Crystal, Case, Theory, Remark, Result
two-atom system of uncharged V and Cs in free space, "lowest-lying state found, unrestricted orbitals", scalar-relativistic r2SCAN, -, net number of unpaired spins (2.2 Å apart) 6; net number of unpaired spins (2.4 Å apart) 6; net number of unpaired spins (2.6 Å apart) 6; net number of unpaired spins (2.8 Å apart) 6
two-atom system of uncharged Ca and Xe in free space, "lowest-lying state found, unrestricted orbitals", scalar-relativistic PBE0, unlike r2SCAN's, net number of unpaired spins (1.2 Å apart) 2; net number of unpaired spins (1.3 Å apart) 2
an isolated pair of neutral V and Nb atoms, "lowest electronic state found, spin-unrestricted", scalar-relativistic r2SCAN, "spin-contaminated, so the true ground state's may differ", net number of unpaired spins (1.8 Å apart) 0.00
an isolated pair of neutral P and Kr atoms, "lowest electronic state found, spin-unrestricted", scalar-relativistic r2SCAN, -, net number of unpaired spins (0.5 Å apart) 3; net number of unpaired spins (0.6 Å apart) 3; net number of unpaired spins (0.7 Å apart) 3; net number of unpaired spins (0.8 Å apart) 3; net number of unpaired spins (0.9 Å apart) 3; net number of unpaired spins (1 Å apart) 1
an isolated pair of neutral Ga and Ag atoms, "lowest electronic state found, spin-unrestricted", scalar-relativistic CCSD(T), unlike r2SCAN's, net number of unpaired spins (1.3 Å apart) 0.00
two-atom system of uncharged Ga and Re in free space, "lowest-lying state found, unrestricted orbitals", scalar-relativistic ωB97M-V, unlike r2SCAN's, net number of unpaired spins (1.2 Å apart) 0.00; net number of unpaired spins (1.4 Å apart) 2
two-atom system of uncharged Se and Hg in free space, "lowest-lying state found, unrestricted orbitals", scalar-relativistic LDA, unlike r2SCAN's, net number of unpaired spins (0.35 Å apart) 2; net number of unpaired spins (0.45 Å apart) 0.00; net number of unpaired spins (2.4 Å apart) 0.00
two-atom system of uncharged S and Pd in free space, "lowest-lying state found, unrestricted orbitals", scalar-relativistic r2SCAN, -, net number of unpaired spins (0.7 Å apart) 0.00; net number of unpaired spins (0.8 Å apart) 0.00; net number of unpaired spins (0.9 Å apart) 2; net number of unpaired spins (1 Å apart) 2; net number of unpaired spins (1.1 Å apart) 2; net number of unpaired spins (1.2 Å apart) 2
two-atom system of uncharged B and F in free space, "lowest-lying state found, unrestricted orbitals", scalar-relativistic ωB97M-V, unlike r2SCAN's, net number of unpaired spins (0.05 Å apart) 0.00; net number of unpaired spins (0.25 Å apart) 0.00; net number of unpaired spins (0.3 Å apart) 0.00
an isolated pair of neutral Kr and Pt atoms, "lowest electronic state found, spin-unrestricted", scalar-relativistic r2SCAN, -, net number of unpaired spins (1.4 Å apart) 0.00; net number of unpaired spins (1.5 Å apart) 0.00; net number of unpaired spins (1.6 Å apart) 0.00; net number of unpaired spins (1.8 Å apart) 0.00; net number of unpaired spins (2 Å apart) 0.00; net number of unpaired spins (2.2 Å apart) 0.00
two-atom system of uncharged Au and Bi in free space, "lowest-lying state found, unrestricted orbitals", scalar-relativistic r2SCAN, "spin-contaminated, so the true ground state's may differ", net number of unpaired spins (0.6 Å apart) 2
two-atom system of uncharged Mn and Cs in free space, "lowest-lying state found, unrestricted orbitals", scalar-relativistic r2SCAN, "spin-contaminated, so the true ground state's may differ", net number of unpaired spins (1.5 Å apart) 0.00; net number of unpaired spins (1.6 Å apart) 0.00; net number of unpaired spins (1.8 Å apart) 2; net number of unpaired spins (2.2 Å apart) 4; net number of unpaired spins (2.4 Å apart) 4; net number of unpaired spins (2.6 Å apart) 4
two-atom system of uncharged Al and Ru in free space, "lowest-lying state found, unrestricted orbitals", scalar-relativistic r2SCAN, -, net number of unpaired spins (1.2 Å apart) 1; net number of unpaired spins (1.3 Å apart) 1; net number of unpaired spins (1.4 Å apart) 1; net number of unpaired spins (1.5 Å apart) 1; net number of unpaired spins (1.6 Å apart) 1
two-atom system of uncharged He and Ca in free space, "lowest-lying state found, unrestricted orbitals", scalar-relativistic Hartree-Fock, unlike r2SCAN's, net number of unpaired spins (0.4 Å apart) 0.00; net number of unpaired spins (0.45 Å apart) 0.00; net number of unpaired spins (0.5 Å apart) 0.00
an isolated pair of neutral Cs and Pb atoms, "lowest electronic state found, spin-unrestricted", scalar-relativistic r2SCAN, -, net number of unpaired spins (2.8 Å apart) 3; net number of unpaired spins (3 Å apart) 3
two-atom system of uncharged H and Ru in free space, "lowest-lying state found, unrestricted orbitals", scalar-relativistic CCSD(T), unlike r2SCAN's, net number of unpaired spins (0.1 Å apart) 1; net number of unpaired spins (0.125 Å apart) 1; net number of unpaired spins (0.15 Å apart) 1; net number of unpaired spins (0.2 Å apart) 1; net number of unpaired spins (0.25 Å apart) 1